[r²SCAN+rVV10] zinc-blende ZnPo(110) slab: surface energy per unit area = 0.36 J/m²
[r²SCAN+rVV10] Ba3Nb8O13 (Cmmm), (010) surface: surface energy per unit area = 1.39 J/m²
[r2SCAN meta-GGA] SrBeSi(10-12) slab (P63/mmc): surface energy per unit area = 0.98 J/m²
[r2SCAN meta-GGA] Heusler LuNi2Sn (Fm-3m), (110) surface, no spin: surface energy per unit area = 1.27 J/m²
[GGA-PBE] platinum digermanide(101) slab (Pnnm): surface energy per unit area = 0.70 J/m²
[r2SCAN meta-GGA] Pt3P2(112) slab (Ibam) (remark: perhaps lowered by a distortion): surface energy per unit area = 1.14 J/m²
[GGA-PBE] hcp rhodium(10-11) slab: surface energy per unit area = 2.14 J/m²
[r2SCAN meta-GGA] Li2SrO2(01-11) slab (P-3m1): surface energy per unit area = 0.52 J/m²
[r²SCAN+rVV10] TlScTe2(0001) slab (R-3m), alternative slab cut (remark: may be polar): surface energy per unit area = 0.68 J/m²
[r²SCAN+rVV10] AgTi2TaS6 (P-31m), (0001) surface: surface energy per unit area = 0.47 J/m²
[r²SCAN+rVV10] ThNbRh (P4/nmm), (001) surface: surface energy per unit area = 0.96 J/m²
[r²SCAN+rVV10] barium cyanamide(101) slab (I4/mcm): surface energy per unit area = 0.80 J/m²